Simulation summary

We ran r2SCAN ΔSCF on an O atom (of a hydroxyl; neighbours Ga at 1.90 Å (which has 4 O), Ga at 2.06 Å (5 O); H at 0.977 Å; 0.98 Å from the defect) at interstitial H (charge +1; as a hydroxyl; nearest metals Ga at 2.4 Å, Ga at 2.6 Å, Ga at 2.9 Å, Ga at 2.9 Å and In at 3.1 Å) in amorphous In-Ga oxide (In:Ga = 1:5) (remark: a learned potential made the glass; includes a lasting rearrangement of the glass; without the cell's charged background, about 0.2 eV higher per unit of positive charge) and found that its oxygen 1s core-level binding energy minus its mean value in the film without defects is 1.45 eV. We ran optB88-vdW//rev-vdW-DF2 on the reaction Rh(hfac)(CO)2* → Rh(CO)2* + hfac* on Rh(211) precovered with 10.1 H per nm² (1.78 nm² cell, hfac: hexafluoroacetylacetonate) (remark: the same calculation in rev-vdW-DF2 missed its lab check on clean surfaces' barriers; the barrier may be far too high, as the path may not begin at the reactant's lowest pose; DFT didn't follow the whole path; it binds differently on the clean surface; the clean surface's value is doubtful) and found that its transition-state destabilization relative to the clean surface, both energies referenced to the gas (positive = less stable) is 1.63 eV. We ran r2SCAN+rVV10 on the polar Pca2₁ phase of Hf0.5Zr0.5O2 with 6.25 cat.% Er and compensating vacancies on 1.56% of O sites (in-plane lattice fixed to the polar phase's (111) plane at 0% biaxial strain, most stable orientation of this phase, one Hf15Zr15Er2O63 special quasirandom structure) (remark: not checked against measurements) and found that its total energy difference with respect to the Pca2_1 ferroelectric film is 0.0 meV per formula unit. We ran optB86b-vdW on a parallel bilayer of CdI2-type ZnI2 sliding from AbC AbC to AbC BcA stacking (stacking listed bottom to top, anions in uppercase) (remark: not checked against measurements) and found that its a (fixed at the monolayer value) is 4.030 angstrom.